Computed values

crystal  case  method  remark  O 1s BE shift (initial state only) vs. mean O BE of the defect-free film [eV]  defect-induced initial-state shift in the O 1s binding energy of the same atom [eV]
amorphous Ga-Zn mixed oxide with a molar Ga-to-Zn ratio of 2:1  O atom (bonded to 2 Ga and 1 Zn; to 2 Ga and 2 Zn without the defect; 2.87 Å from the defect) at an O vacancy (charge +2; the missing O was bonded to 3 Ga; nearest metals Ga at 2.7 Å, Ga at 2.7 Å, Ga at 3.3 Å, Zn at 3.3 Å and Ga at 3.3 Å)  DFT-r2SCAN  not checked against measurements; a learned potential made the glass; without the cell's charged background, about 0.2 eV higher per unit of positive charge; with the core hole its sign may differ  -0.05  -0.38
In-Ga-Zn oxide (amorphous, 2:3:1 metal atomic ratio)  O atom (bonded to 2 In and 1 Ga; 3.42 Å from the defect) at interstitial H (charge -1; as H on metal; nearest metals Ga at 1.9 Å, In at 1.9 Å, Ga at 3.0 Å, Ga at 3.2 Å and Ga at 3.3 Å)  DFT-r2SCAN  not checked against measurements; a learned potential made the glass; usually not the lowest form at this charge; without the cell's charged background, about 0.2 eV higher per unit of positive charge; with the core hole its sign may differ  -0.17  -0.03